compound & case & theory & remark & result \\
\hline
gaseous SnF3Cl & name: chlorotrifluorotin & ωB97X-D3(BJ) & - & zero-point energy correction 0.202 eV; smallest harmonic wavenumber 125 cm-1; highest normal-mode frequency (harmonic) 682 cm-1 \\
gaseous NiCl2(NHMe2)⁺ & quartet, in loosely held pieces, cation of: dichloro(dimethylamine)nickel & ωB97X-D3(BJ) & a ground state's spin is unsure & zero-point energy correction 2.555 eV \\
gaseous WOCl4(NHMe2) & name: tetrachloro(dimethylamine)oxotungsten & ωB97X-D3(BJ) & - & zero-point energy correction 2.890 eV \\
gaseous InH2(NH2)⁻ & doublet, anion of: amidodihydridoindium & ωB97X-D3(BJ) & - & zero-point energy correction 0.940 eV; smallest harmonic wavenumber 163 cm-1; highest normal-mode frequency (harmonic) 3579 cm-1 \\
gaseous RuFCl3⁺ & doublet, cation of: trichlorofluororuthenium & ωB97X-D3(BJ) & - & zero-point energy correction 0.177 eV; smallest harmonic wavenumber 81 cm-1; highest normal-mode frequency (harmonic) 774 cm-1 \\
gaseous ZnMe(SMe)⁻ & doublet, anion of: (methanethiolato)(methyl)zinc & ωB97X-D3(BJ) & the ion is at best metastable & zero-point energy correction 1.975 eV \\
gaseous Fe(C4H6)(CO)⁻ & quartet, anion of: (butadiene)(carbonyl)iron & ωB97X-D3(BJ) & - & zero-point energy correction 2.519 eV \\
gaseous CH2OH⁻ & singlet, anion of: hydroxymethyl radical & ωB97X-D3(BJ) & the ion is at best metastable & zero-point energy correction 0.977 eV; smallest harmonic wavenumber 372 cm-1; highest normal-mode frequency (harmonic) 3947 cm-1 \\
gaseous HfCl2Br⁻ & singlet, anion of: bromodichlorohafnium & ωB97X-D3(BJ) & - & zero-point energy correction 0.064 eV \\
gaseous SiHCl2I⁺ & doublet, cation of: dichloroiodosilane & ωB97X-D3(BJ) & - & zero-point energy correction 0.359 eV; smallest harmonic wavenumber 57 cm-1; highest normal-mode frequency (harmonic) 2369 cm-1 \\
gaseous ZnMe(NHtBu)⁻ & doublet, anion of: (tert-butylamido)(methyl)zinc & ωB97X-D3(BJ) & the ion is at best metastable & zero-point energy correction 4.667 eV \\
gaseous Zn(NEtMe)⁺ & triplet, cation of: (ethylmethylamido)zinc & ωB97X-D3(BJ) & the ion is at best metastable & zero-point energy correction 2.953 eV \\
gaseous IrCl2(OH)⁺ & doublet, cation of: dichloro(hydroxo)iridium & ωB97X-D3(BJ) & - & zero-point energy correction 0.460 eV; smallest harmonic wavenumber 82 cm-1; highest normal-mode frequency (harmonic) 3655 cm-1 \\
gaseous Ir(MeCp)(CO)2 & name: dicarbonyl(methylcyclopentadienyl)iridium & ωB97X-D3(BJ) & - & zero-point energy correction 3.549 eV \\
gaseous ZnMe(iBu) & name: isobutyl(methyl)zinc & ωB97X-D3(BJ) & - & zero-point energy correction 4.273 eV \\
gaseous AsH(NMe2)⁺ & singlet, cation of: (dimethylamido)hydridoarsenic & ωB97X-D3(BJ) & - & zero-point energy correction 2.505 eV \\